First-principles data

With r²SCAN+rVV10, we obtain for K2HfBr6 (space group I4/m) a formation energy per atom of -1.82 eV atom⁻¹.

With r²SCAN+U+rVV10, we obtain for orthorhombic VMoCl6 (space group F222) a formation energy per atom of -1.40 eV atom⁻¹.

With r²SCAN, we obtain for rhombohedral Fe2Co2Ga (space group R-3m) a formation energy per atom of -0.18 eV atom⁻¹.

With r²SCAN+U+rVV10, we obtain for KNaMn2O4 (space group Pm) a formation energy per atom of -1.97 eV atom⁻¹.

Calculations on half-Heusler ZrPtSn with r²SCAN yield a formation energy per atom of -1.15 eV atom⁻¹.

Calculations on tetragonal NaBC2O6 (space group P-4m2) with HSE yield a formation energy per atom of -1.67 eV atom⁻¹.

With GGA-PBE, we obtain for NiAl2 (space group I4/mcm) a formation energy per atom of -0.46 eV atom⁻¹.

With r²SCAN, we obtain for tetragonal KTlCu2S2 (space group P4/nmm) a formation energy per atom of -0.54 eV atom⁻¹.